transition-state theory on r2SCAN+rVV10 predicts that the etch step (*Ge)2SiCl2 + Cl(g) → (*Ge)SiCl3 + *Ge• (Cl• breaking the Si-Ge back bond, from the Si side; once the site has reacted with 1 Cl2; Ge in place of two of the site's Si neighbours) on Cl-terminated Si(100)-(2×1), one Cl per dimer atom (1.18 nm² slab cell) (remark: this method missed its lab check on barriers; includes the strain of a crowded layer; semilocal DFT tends to lower or remove radicals' barriers; the path was followed in a higher electronic state; the saddle may be that of another motion) has a log10 k (k in s⁻¹) at 25 °C, starting from the adsorbed state of 11.2, a log10 k (k in s⁻¹) at 250 °C, starting from the adsorbed state of 11.6 and a log10 k (k in s⁻¹) at 600 °C, starting from the adsorbed state of 11.8.